First-principles data

Rh₃Y₂Ge₅ (space group Ibam) was studied in r2SCAN, where its total magnetic moment per atom equals 0.01 μ_B/atom.

Within HSE06, Ba₆SbS₂Cl₃ (space group C2/m) is found to have a calculated VBM–CBM gap of 0.00 eV.

Within r2SCAN, GaCuRhTi (space group F4̄3m) is found to have an ε2^inter(0.5 eV) of 25, an ε2^inter(0.75 eV) of 7.1, an ε2^inter(1 eV) of 8.4, an ε2^inter(1.25 eV) of 35, an ε2^inter(1.5 eV) of 21 and an ε2^inter(2 eV) of 22.

NiBi₂YO₆ (space group R3) was studied in r2SCAN+U, where its main component Vzz of the EFG tensor at Y equals 4.89 ×10²¹ V/m², its (Vxx − Vyy)/Vzz at the Y site equals 0.00, its main component Vzz of the EFG tensor at Ni equals 0.20 ×10²¹ V/m², its (Vxx − Vyy)/Vzz at the Ni site equals 0.00, its magnitude of the Ni quadrupole coupling constant equals 0.794 MHz and its highest Ni NQR frequency equals 0.397 MHz.